Simulation summary

| Crystal | Space group | Case | Method | Remark | Result |
|---|---|---|---|---|---|
| monoclinic HfO2 | P2_1/c | Al_Hf–V_O, 4-fold Hf-coordinated O site, mean distance 2.20 Å, total magnetic moment 1 μB for q = 0 and 0 μB for q = -1, metastable configuration for q = 0 | HISS | the host also self-traps holes; such values missed their lab check | emission width at 0 K (hole capture at charge -1) 0.51 eV |
| 2H-AlN | - | Ga_Al–V_Al, spin magnetic moments of 3 and 2 μB in charge states 0 and -1, respectively | r²SCAN | such values missed their lab check | emission width at 0 K (electron capture at charge 0) 0.41 eV; emission width at 0 K (hole capture at charge -1) 0.47 eV |
| monoclinic Ga2O3 | - | Ca_Ga–V_Ga, at Ga sites with 4 O neighbors (average 1.84 Å) and 6 O neighbors (average 2.00 Å), spin moment 0 μB in the -2 charge state and 1 μB in the -3 charge state, with the -2 charge state in a metastable structure | DD-r2SCAN | one charge is never the lowest (negative U); may be a broken-symmetry spin state; the pair isn't bound at some charges; an unsure charge correction; such values missed their lab check | emission width at 0 K (electron capture at charge -2) 0.61 eV |
| alpha-Al2O3 | R-3c | Ga on Al's site next to a vacancy of O, net spin 0 μB at charge 0 and 1 μB at charge -1 | HISS | such values missed their lab check | emission width at 0 K (hole capture at charge -1) 0.70 eV |
| A-type La2O3 | - | point defect C_O, spin-polarized, total moment 1 μB at charge state +1 and 2 μB at charge state 0, not the lowest-energy structure but a metastable one at charge state +1 | HSE06 | one charge is never the lowest (negative U); a lower electronic state was found; the host also self-traps holes; such values missed their lab check | emission width at 0 K (hole capture at charge 0) 0.40 eV |
| diamond cubic Si | Fd-3m | Bi_Si–C_Si, spin magnetic moments of 0 and 1 μB in charge states +1 and 0, respectively | r²SCAN | such values missed their lab check | emission width at 0 K (electron capture at charge +1) 0.11 eV |
| beta-Si3N4 | - | C_N–V_N, 3-fold Si-coordinated N site (mean distance 1.74 Å) and 3-fold Si-coordinated N site (mean distance 1.74 Å), total magnetic moment 0 μB for q = -2 and 1 μB for q = -3 | HSE06 | the pair isn't bound at some charges; such values missed their lab check | emission width at 0 K (hole capture at charge -3) 0.60 eV |
| C | Fd-3m | W on C's site, net spin 2 μB at charge 0 and 1 μB at charge -1 | HSE06 | such values missed their lab check | emission width at 0 K (electron capture at charge 0) 0.11 eV; emission width at 0 K (hole capture at charge -1) 0.11 eV |